Calculated properties

1. zinc-blende AsGa in F$\bar{4}$3m, #216, magnesium-on-gallium substitution paired with a silicon-on-gallium substitution, charge 0, atom: As with 1 Si at 2.35 Å, 2 Ga at 2.46 Å and 1 Mg at 2.57 Å, 2.4 Å from the defect: HSE06 ΔSCF on r²SCAN geometries (remark: such values missed their lab check; one k-point can split like atoms by about 0.3 eV) As 3d core-level shift relative to the perfect crystal -0.02 eV
2. As-terminated In$_{0.5}$Ga$_{0.5}$As(001)/Al$_{2}$O$_{3}$ heterostructure, As atom (bonded to 2 Ga at 2.52 Å and 2 In at 2.58 to 2.66 Å; 3.0 Å from the defect's centre; 6.8 Å into the In0.5Ga0.5As from the interface) at interstitial H (charge +1; 9.0 Å into the In0.5Ga0.5As from the interface) in a stack: HSE06 ΔSCF (remark: atoms' shifts narrowly missed their lab check; one small model of the interface; the alloy is an ordered stand-in) As 3d binding energy minus its average over interior sites of the In$_{0.5}$Ga$_{0.5}$As without the defect 0.34 eV